{"compound": "clean Si(001)-2×1 with +1.5% in-plane biaxial strain", "system": "reaction In (adatom) + Si (top layer) → In (top layer) + Si (adatom) (incorporation of an adatom), surface cell area 2.44 nm²", "method": "RPBE//r²SCAN+rVV10", "remark": "not checked against measurements; includes a change in the dimers' buckling and spins", "incorporation energy (negative if favorable) [eV]": 0.71}
{"compound": "clean (101̄0)-oriented GaN surface", "system": "reaction Be (adatom) + Ga (top layer) → Be (top layer) + Ga (adatom) (incorporation of an adatom), surface cell area 1.32 nm²", "method": "ωB97M-V//r²SCAN+rVV10", "remark": "not checked against measurements", "incorporation energy (negative if favorable) [eV]": -2.09}
{"compound": "clean (101̄0)-oriented AlN surface", "system": "reaction Ge (adatom) + Al (top layer) → Ge (top layer) + Al (adatom) (incorporation of an adatom), surface cell area 1.23 nm²", "method": "ωB97M-V//r²SCAN+rVV10", "remark": "not checked against measurements", "incorporation energy (negative if favorable) [eV]": 1.07}
{"compound": "clean Si(001)-2×1 with −1.5% in-plane biaxial strain", "system": "reaction P (adatom) + Si (top layer) → P (top layer) + Si (adatom) (incorporation of an adatom), surface cell area 2.29 nm²", "method": "RPBE//r²SCAN+rVV10", "remark": "not checked against measurements", "incorporation energy (negative if favorable) [eV]": -0.39}
{"compound": "clean (112̄0)-oriented AlN surface", "system": "reaction Ga (adatom) + Al (top layer) → Ga (top layer) + Al (adatom) (incorporation of an adatom), surface cell area 1.07 nm²", "method": "HSE06-D3(BJ)//r²SCAN+rVV10", "remark": "not checked against measurements; includes a rearrangement of the surface", "incorporation energy (negative if favorable) [eV]": 1.72}
{"compound": "clean (110)-oriented GaAs surface", "system": "reaction Si (adatom) + Ga (top layer) → Si (top layer) + Ga (adatom) (incorporation of an adatom), surface cell area 1.35 nm²", "method": "rev-vdW-DF2//r²SCAN+rVV10", "remark": "not checked against measurements", "incorporation energy (negative if favorable) [eV]": -0.93}
{"compound": "clean Si(001)-2×1, strained by −1.5% in its plane", "system": "reaction Te (adatom) + Si (top layer) → Te (top layer) + Si (adatom) (incorporation of an adatom), 2.29 nm² cell", "method": "HSE06-D3(BJ)//r²SCAN+rVV10", "remark": "not checked against measurements", "incorporation energy (negative if favorable) [eV]": 0.30}
{"compound": "clean Si(001)-2×1, strained by −1.5% in its plane", "system": "reaction Sb (adatom) + Si (top layer) → Sb (top layer) + Si (adatom) (incorporation of an adatom), 2.29 nm² cell", "method": "RPBE//r²SCAN+rVV10", "remark": "not checked against measurements", "incorporation energy (negative if favorable) [eV]": -0.25}
{"compound": "clean (112̄0)-oriented GaN surface", "system": "reaction In (adatom) + Ga (top layer) → In (top layer) + Ga (adatom) (incorporation of an adatom), surface cell area 1.14 nm²", "method": "rev-vdW-DF2//r²SCAN+rVV10", "remark": "not checked against measurements; includes a rearrangement of the surface", "incorporation energy (negative if favorable) [eV]": 1.03}
{"compound": "clean (110)-oriented AlAs surface", "system": "reaction Si (adatom) + Al (top layer) → Si (top layer) + Al (adatom) (incorporation of an adatom), surface cell area 1.36 nm²", "method": "r²SCAN+rVV10", "remark": "not checked against measurements", "incorporation energy (negative if favorable) [eV]": 0.01}
{"compound": "clean Si(001)-(2×1) surface with As as the topmost atomic layer", "system": "reaction Sn (adatom) + As (top layer) → Sn (top layer) + As (adatom) (incorporation of an adatom), surface cell area 2.36 nm²", "method": "RPBE//r²SCAN+rVV10", "remark": "not checked against measurements", "incorporation energy (negative if favorable) [eV]": 0.95}
{"compound": "clean Ge(001)-(2×1)", "system": "reaction Si (adatom) + Ge (top layer) → Si (top layer) + Ge (adatom) (incorporation of an adatom), surface cell area 2.56 nm²", "method": "RPBE//r²SCAN+rVV10", "remark": "not checked against measurements", "incorporation energy (negative if favorable) [eV]": -0.30}
{"compound": "clean Si(001)-(2×1)", "system": "reaction C (adatom) + Si (top layer) → C (top layer) + Si (adatom) (incorporation of an adatom), surface cell area 2.36 nm²", "method": "rev-vdW-DF2//r²SCAN+rVV10", "remark": "not checked against measurements", "incorporation energy (negative if favorable) [eV]": -0.64}
{"compound": "clean Si(001)-(2×1) surface with As as the topmost atomic layer", "system": "reaction Ge (adatom) + As (top layer) → Ge (top layer) + As (adatom) (incorporation of an adatom), surface cell area 2.36 nm²", "method": "rev-vdW-DF2//r²SCAN+rVV10", "remark": "not checked against measurements; includes a rearrangement of the surface", "incorporation energy (negative if favorable) [eV]": 0.65}
{"compound": "clean (112̄0)-oriented AlN surface", "system": "reaction Zn (adatom) + Al (top layer) → Zn (top layer) + Al (adatom) (incorporation of an adatom), surface cell area 1.07 nm²", "method": "rev-vdW-DF2//r²SCAN+rVV10", "remark": "not checked against measurements", "incorporation energy (negative if favorable) [eV]": 1.90}
{"compound": "clean Ge(001)-(2×1)", "system": "reaction In (adatom) + Ge (top layer) → In (top layer) + Ge (adatom) (incorporation of an adatom), surface cell area 2.56 nm²", "method": "r²SCAN+rVV10", "remark": "not checked against measurements", "incorporation energy (negative if favorable) [eV]": 0.18}
{"compound": "clean InN(11-20)", "system": "reaction Be (adatom) + In (top layer) → Be (top layer) + In (adatom) (incorporation of an adatom), 1.40 nm² cell", "method": "r²SCAN+rVV10", "remark": "not checked against measurements", "incorporation energy (negative if favorable) [eV]": -2.24}
{"compound": "clean (110)-oriented GaAs surface", "system": "reaction Sb (adatom) + As (top layer) → Sb (top layer) + As (adatom) (incorporation of an adatom), surface cell area 1.35 nm²", "method": "rev-vdW-DF2//r²SCAN+rVV10", "remark": "not checked against measurements", "incorporation energy (negative if favorable) [eV]": 0.31}
{"compound": "clean Si(001)-2×1, with its top layer of Ge", "system": "reaction Sn (adatom) + Ge (top layer) → Sn (top layer) + Ge (adatom) (incorporation of an adatom), 2.36 nm² cell", "method": "RPBE//r²SCAN+rVV10", "remark": "not checked against measurements", "incorporation energy (negative if favorable) [eV]": 0.21}
{"compound": "clean Ge(001)-(2×1)", "system": "reaction P (adatom) + Ge (top layer) → P (top layer) + Ge (adatom) (incorporation of an adatom), surface cell area 2.56 nm²", "method": "HSE06-D3(BJ)//r²SCAN+rVV10", "remark": "not checked against measurements", "incorporation energy (negative if favorable) [eV]": -0.25}
{"compound": "clean Si(001)-2×1, strained by −1.5% in its plane", "system": "reaction Pb (adatom) + Si (top layer) → Pb (top layer) + Si (adatom) (incorporation of an adatom), 2.29 nm² cell", "method": "RPBE//r²SCAN+rVV10", "remark": "not checked against measurements", "incorporation energy (negative if favorable) [eV]": 0.43}
{"compound": "clean Si(001)-(2×1) surface with As as the topmost atomic layer", "system": "reaction P (adatom) + As (top layer) → P (top layer) + As (adatom) (incorporation of an adatom), surface cell area 2.36 nm²", "method": "r²SCAN+rVV10", "remark": "not checked against measurements", "incorporation energy (negative if favorable) [eV]": -0.25}
{"compound": "clean InN(11-20)", "system": "reaction Zn (adatom) + In (top layer) → Zn (top layer) + In (adatom) (incorporation of an adatom), 1.40 nm² cell", "method": "r²SCAN+rVV10", "remark": "not checked against measurements", "incorporation energy (negative if favorable) [eV]": -0.43}
{"compound": "clean Ge(001)-2×1", "system": "reaction Te (adatom) + Ge (top layer) → Te (top layer) + Ge (adatom) (incorporation of an adatom), 2.56 nm² cell", "method": "rev-vdW-DF2//r²SCAN+rVV10", "remark": "not checked against measurements", "incorporation energy (negative if favorable) [eV]": -0.33}